Simulation summary

Compound & Symmetry & Method & Remark & Result \\
\hline
Ca5AuSn4 & P4/mmm & r2SCAN & - & resistivity–mean free path product along the worst axis 66.7 ×10⁻¹⁶ Ω m² \\
CdBeS2 & Pna21 & r2SCAN & - & G 34.5 GPa; elastic modulus 90.0 GPa; Poisson's ratio ν 0.30; mass per unit volume 4.03 g/cm^3; bulk modulus 76.2 GPa; A^U 0.19 \\
Ba$_3$MnO$_5$ & #140 & r²SCAN+U & - & bulk elastic modulus 79 GPa \\
Ti4AsN2 & Cmcm & r2SCAN & - & partial DOS of Ti 3d states at E$_F$ per eV and Ti atom 0.72; partial DOS of As 4s states at E$_F$ per eV and As atom 0.008; partial DOS of As 4p states at E$_F$ per eV and As atom 0.078; partial DOS of N 2p states at E$_F$ per eV and N atom 0.064 \\
NiSnP & #14 & r2SCAN & - & n(P 3p) per atom summed over filled states 3.7; E$_F$-referenced center of mass of the occupied P 3p partial DOS -3.88 eV \\
NaCa$_2$GaCl$_6$ & #146 & HSE06 & - & calculated minimum direct energy gap 4.87 eV; calculated E$_g$ (with SOC) 4.86 eV \\
Mg$_2$HgCdSe$_4$ & #121 & r²SCAN+rVV10 & - & convex hull distance ΔE$_{hull}$ 26 meV atom⁻¹; atomization energy per atom 3.02 eV atom⁻¹; mass per unit volume 5.15 g/cm^3; ΔH$_f$ (incl. SOC) -0.957 eV atom⁻¹ \\
LiMnP$_4$O$_{12}$ & #1 & r²SCAN+U & - & formation energy from the elements -2.38 eV atom⁻¹ \\
Zr$_3$ZnIn & #11 & r2SCAN & - & electric field gradient V$_{zz}$ at Zn 3.07 ×10²¹ V/m²; zinc electric field gradient (EFG) asymmetry parameter 0.19; Zn quadrupolar coupling constant C$_Q$ (absolute value) 9.04 MHz; Zn NQR frequency ν$_{NQR}$ (highest line) 2.69 MHz; electric field gradient V$_{zz}$ at In 8.53 ×10²¹ V/m²; indium electric field gradient (EFG) asymmetry parameter 0.40 \\
Ge3As2P & C2/m & r²SCAN+SOC & - & spin-splitting energy ΔE (VB) 0.00 meV; valence-band linear Rashba/Dresselhaus spin-splitting coefficient 0.00 eV Å; SOC-induced conduction-band spin splitting 0.00 meV; spin-splitting strength α in the conduction band 0.00 eV Å \\
La$_3$U$_2$Tc$_4$ & #12 & r2SCAN & - & imaginary dielectric function ε$_2$ (interband only) at 0.5 eV 83; imaginary dielectric function ε$_2$ (interband only) at 0.75 eV 60; imaginary dielectric function ε$_2$ (interband only) at 1 eV 52; imaginary dielectric function ε$_2$ (interband only) at 1.25 eV 44; imaginary dielectric function ε$_2$ (interband only) at 1.5 eV 39; imaginary dielectric function ε$_2$ (interband only) at 2 eV 26 \\
MgInGa$_6$ & #123 & r2SCAN & - & atomic volume 19.0 Å³ per atom \\
C5H10F2N2 & C2/c & r²SCAN+rVV10 & - & C$_{46}$ 2.2 GPa \\
Ga4AlSb5 & R3m & r²SCAN+rVV10 & - & m$_e$* 0.05 mₑ \\
Ba$_2$CuSi & #38 & r2SCAN & - & partial DOS of Ba 5d states at E$_F$ per eV and Ba atom 0.89; partial DOS of Cu 3d states at E$_F$ per eV and Cu atom 0.086; partial DOS of Si 3p states at E$_F$ per eV and Si atom 0.35 \\
BaAu2ZnGa & I-4m2 & r2SCAN & - & perceptual lightness L* 84; CIE a* 2; colour coordinate b* -1; chroma (C*$_{ab}$) 2 \\
Sr2AgZn & P4/mmm & r2SCAN & - & Re ε$_r$ at 633 nm wavelength -4.9; imaginary part of the dielectric constant at a wavelength of 633 nm 5.9 \\
BeGeSb$_2$ & #122 & r²SCAN+rVV10 & - & n(Sb 5p) per atom summed over filled states 3.2; centre of gravity of the occupied Sb 5p states with respect to the top of the valence band -3.27 eV \\
La$_3$Ta$_2$As$_2$N$_4$ & #139 & r2SCAN & - & visible light transmission (VLT) through a 10 nm film 33 %; hyperbolic spectral bandwidth Δ(ħω) 0.36 eV; ⟨ε$_2$^inter⟩ (800–2500 nm) 2.6 \\
Sc$_6$Rh$_5$Si & #65 & r2SCAN & - & resistivity–mean free path product along the worst axis 19.8 ×10⁻¹⁶ Ω m² \\
Sr$_2$PdCuAs$_2$ & #187 & r2SCAN & metallic, and in good metals electrons carry most of the heat & K/μ 1.79; speed of longitudinal sound waves 4.46 km/s; shear wave velocity 2.52 km/s; mean sound speed 2.80 km/s; characteristic Debye temperature Θ 293 K; theoretical minimum κ$_L$ 0.65 W/m·K \\
Ti$_4$Zn$_2$In$_3$ & #12 & r2SCAN & - & atomic volume 18.1 Å³ per atom \\
KAm2NbO6 & C2/m & r2SCAN & - & energy separation to the next valence band of the same spin 0.00 eV \\
FrRbTe$_2$ & #62 & r²SCAN+rVV10 & - & n(Rb 4p) per atom summed over filled states 6.0; centre of gravity of the occupied Rb 4p states with respect to the top of the valence band -11.19 eV; n(Te 5s) per atom summed over filled states 1.8; centre of gravity of the occupied Te 5s states with respect to the top of the valence band -10.14 eV; n(Te 5p) per atom summed over filled states 4.8; centre of gravity of the occupied Te 5p states with respect to the top of the valence band -1.44 eV \\
Gd$_3$VO$_7$ & #20 & r2SCAN & - & n(Gd 5d) per atom summed over filled states 1.2; centre of gravity of the occupied Gd 5d states with respect to the top of the valence band -2.46 eV; n(Gd 4f) per atom summed over filled states 7.1; centre of gravity of the occupied Gd 4f states with respect to the top of the valence band -2.12 eV; n(V 3d) per atom summed over filled states 2.8; centre of gravity of the occupied V 3d states with respect to the top of the valence band -3.79 eV \\
ZrRhGe & #189 & r2SCAN & - & ratio of absorption cross-section to particle volume for a small sphere suspended in water at wavelengths of 400 to 700 nm 8.4 μm²/μm³; ratio of absorption cross-section to particle volume for a small sphere suspended in water at wavelengths of 700 to 1350 nm 3.2 μm²/μm³ \\
CsLi$_2$Sb & #59 & r²SCAN+rVV10 & - & m$_e$* 0.31 mₑ \\
MnCoNiZn & F-43m & r²SCAN+SOC & - & orbital contribution to the Mn magnetic moment with spins oriented along the a axis 0.008 μB; orbital contribution to the Co magnetic moment with spins oriented along the a axis 0.039 μB; orbital contribution to the Ni magnetic moment with spins oriented along the a axis 0.019 μB \\
CsCl$_3$ & #62 & r²SCAN+rVV10 shifted to the HSE06 gap & - & direct-transition absorption onset at α = 1 × 10⁴ cm⁻¹ 3.95 eV; calculated absorption onset relative to the band gap 0.08 eV; direct-transition absorption onset at α = 10 × 10⁴ cm⁻¹ 4.62 eV; direct optical absorption coefficient α at λ = 589 nm 0.00 per μm; limiting efficiency of a 0.5-micrometre-thick solar cell based on the direct absorption spectrum 0.0 % \\
C$_{18}$H$_{16}$ & #15 & r²SCAN+rVV10 & - & electron DOS effective mass 2.5 mₑ; effective conduction band density of states (300 K) 9.9e+19 cm⁻³; energy difference between the first and second conduction bands 0.00 eV; hole eff. mass 6.6 mₑ; hole DOS effective mass 9.0 mₑ; 300 K effective density of valence-band states N$_V$ 6.8e+20 cm⁻³ \\
Y$_5$Co$_2$Sb & #69 & r2SCAN & - & C$_{44}$ 43.4 GPa; C$_{55}$ 41.4 GPa; C$_{66}$ 26.3 GPa \\
La$_2$AlSe & #63 & r²SCAN+rVV10 & - & mean net atomic charge of La from Bader analysis 1.36 e; mean net atomic charge of Al from Bader analysis -1.21 e; mean net atomic charge of Se from Bader analysis -1.52 e \\